Computed values

O vacancy complexed with NH near the m-HfO2(001)/a-SiO2 heterointerface, 0.2 Å into the monoclinic HfO2 from interface 1 by r²SCAN (remark: one site in one model; this method missed its lab check) → nitrogen-hydrogen bond length, charge state 0 1.018 Å, harmonic-approximation N-H stretch wavenumber ν̃ at q = 0 3470 cm^-1, anharmonic ν̃(N–H) stretch, charge state 0 3324 cm^-1, harmonic N–deuterium stretch wavenumber, q = 0 2536 cm^-1, anharmonic N-deuterium stretching vibrational frequency in the 0 charge state 2457 cm^-1
As dangling bond (backed by two Ga) with added NH2 near the interface of Al2O3 on As-terminated GaAs(001), 0.7 Å into the GaAs from interface 1, the upper As-terminated (001) face of GaAs against Al2O3 by r²SCAN (remark: one site in one model; the passivant also bonds to other atoms; this method missed its lab check) → nitrogen-hydrogen bond length, charge state 0 1.017 Å, harmonic-approximation N-H stretch wavenumber ν̃ at q = 0 3461 cm^-1, anharmonic ν̃(N–H) stretch, charge state 0 3299 cm^-1, harmonic N–deuterium stretch wavenumber, q = 0 2529 cm^-1, anharmonic N-deuterium stretching vibrational frequency in the 0 charge state 2442 cm^-1